DFT results

polar o-phase (Pca21) Hf<sub>0.5</sub>Zr<sub>0.5</sub>O<sub>2</sub> (101) film with 8 layers of metal ions and vacuum on both sides, c-axis polarization, alternating hafnium and zirconium planes, H<sub>2</sub>O uptake of 3 per 37 Å² per side by r²SCAN+rVV10 (remark: not checked against measurements; it may have no barrier to the lower form; only metastable) => cation interlayer relaxation Δd_7,8 vs. bulk (counted from the P+ surface) 2.3 %
rearranged OH-terminated amorphous Ta<sub>2</sub>O<sub>5</sub> after adsorption of 3.1 HF/nm², reaction HF(g) → HF(surface, split or whole), 1.27 nm² supercell by HSE06//r²SCAN+rVV10 (remark: not checked against measurements; one patch of a glass that a learned potential made) => average reaction energy from zero to this coverage -1.24 eV, avg. reaction energy, initial coverage 1.6 nm⁻², final coverage as stated -1.25 eV